| Formula | Method | Remark | Result |
|---|---|---|---|
| single copper atom on the (111) face of platinum | transition-state theory on RPBE with r2SCAN+rVV10's prefactor | the same calculation in r2SCAN+rVV10 missed its lab check on barriers; only a scale, as the barrier is under 3 kT | jump rate per path along the easiest diffusion direction at 400 °C 1.5e+11 s⁻¹ |
| single Mg atom adsorbed on clean TiN(111) with Ti as the outermost layer | transition-state theory on rev-vdW-DF2 | the same calculation in r2SCAN+rVV10 missed its lab check on barriers; the program warned about an electronic state; only a scale, as the barrier is under 3 kT | jump rate per path along the easiest diffusion direction at 25 °C 3.2e+11 s⁻¹; jump rate per path along the easiest diffusion direction at 100 °C 4.7e+11 s⁻¹; jump rate per path along the easiest diffusion direction at 250 °C 7.3e+11 s⁻¹; jump rate per path along the easiest diffusion direction at 400 °C 9.4e+11 s⁻¹ |